DD-PBE0 gives Mg4ZnO5 (I4/m) (+0.5% biaxial strain in the (100) plane) a calculated minimum direct energy gap of 6.683 eV.

DFT (LDA) predicts that MgCdInBi (Pmmm, #47) has a formation enthalpy of -0.04 eV per atom.

TPSS gives Heusler HfPd2Sn a calculated electronic band gap of 0.00 eV.

vdW-DF-C09 predicts that ordered Sn0.125Si0.875 (P-4m2, #115) ((001) in-plane biaxial strain of +1.2%) has a calculated minimum direct energy gap of 0.283 eV.